Calculated properties

According to DFT-r2SCAN, Au2BaP4 (I4/mmm, No. 139) has a mass density of 7.153 g/cm3, an average nearest-neighbor distance of 2.501 Å, a unit cell dimension a of 6.493 Å, a c of 7.215 Å and an average distance from the Au site to its 4 nearest neighbors of 2.455 Å.

At the HSE03 level, Cu2HgSSe2SiTe (Cm, No. 8) shows a computed bandgap of 0.83 eV.

According to r2SCAN+rVV10, AsPd4Sb3Sr4 (Imm2, No. 44) has a formation energy per atom of -1.01 eV per atom.

At the DFT-r2SCAN level, O3Te (R-3c, No. 167) (+0.8% equibiaxial strain in (10-10)) shows a strain energy E_s of 1.419 meV/atom and an avg. in-plane stress (+ = tension) of 2.435 GPa.